Computed values

MgCrIr2 in P4/mmm; r²SCAN; bare plasma frequency ωpl: 3.63 eV; Fermi velocity vF (rms): 5.39 ×10⁵ m/s; resistivity–mean free path product (ρλ): 21.6 ×10⁻¹⁶ Ω m²; smallest intraband plasma frequency: 1.42 eV; Drude plasma energy (maximum over directions): 4.33 eV; resistivity–mean free path product along the best axis: 15.2 ×10⁻¹⁶ Ω m²
Ni7Pd in P-6m2; r²SCAN; theoretical band-gap energy: 0.00 eV
YZnAl in P6_3/mmc; r²SCAN; imaginary dielectric function ε2 (interband only) at 3 eV: 13; imaginary dielectric function ε2 (interband only) at 5 eV: 8.3
C32H20Cl4Cu2N2O8 in C2/m; r2SCAN+rVV10; 2p orbital population per N atom (occupied states): 3.2; nitrogen 2p band centre (filled states only, valence band top at zero): -4.76 eV; 1s orbital population per H atom (occupied states): 0.7; hydrogen 1s band centre (filled states only, valence band top at zero): -6.34 eV; 3d orbital population per Cu atom (occupied states): 9.2; copper 3d band centre (filled states only, valence band top at zero): -2.37 eV
AgZn5Al in C2/c; r²SCAN; hyperbolic window width: 0.00 eV; ⟨ε2^inter⟩ (800–2500 nm): 55
Ni2RhSb in P4/mmm, 121Sb Mössbauer parameters; r²SCAN; δIS (Sb, rel. to InSb): 2.62 mm/s; Mössbauer quadrupole coupling of antimony: -1.75 mm/s; principal component of the electric field gradient at the antimony site: 3.99 ×10²¹ V/m²; (Vxx − Vyy)/Vzz at the Sb site: 0.00
Sr2CaMoO6 in Pmmn; r²SCAN; splitting of the top two valence bands: 0.00 eV
La2MnTiO6 in P21/c; r2SCAN+U; average Bader charge of La: 2.15 e; average Bader charge of Mn: 1.53 e; average Bader charge of Ti: 2.35 e; average Bader charge of O: -1.36 e
Y3Sc4Rh4 in Immm; r²SCAN; 4d-projected local density of states at the Fermi level per eV per yttrium atom: 0.60; 3d-projected local density of states at the Fermi level per eV per scandium atom: 0.78; 4d-projected local density of states at the Fermi level per eV per rhodium atom: 0.19
Cs2Cu2AuBr6 in C2/m; r2SCAN+rVV10; imaginary dielectric function ε2 (interband only) at 3 eV: 1.4; imaginary dielectric function ε2 (interband only) at 5 eV: 1.6
TlF3 in Pnma; r2SCAN shifted to the HSE06 gap; real part of the refractive index for E ∥ a at 589 nm: 1.87; refractive index for 589 nm light polarised parallel to the b-axis: 1.80; RI at 589 nm (along c): 1.79
SrMgPdSn2 in I-4m2; r²SCAN; imaginary dielectric function ε2 (interband only) at 3 eV: 8.9; imaginary dielectric function ε2 (interband only) at 5 eV: 6.4